Cs5LiAs2 [P63/mmc, #194] was studied in r2SCAN+rVV10, where its volume per atom equals 42 Å^3/atom.
Rb2PmTbO4 [P2/m, #10] was studied in DFT (r2SCAN), where its volume per atom equals 18 Å^3/atom.